monoclinic In2GaAl3P6 (Cm, #8), +2% uniaxial strain along [010], other dimensions held
functional: PW91
calculated band gap Eg: 1.51 eV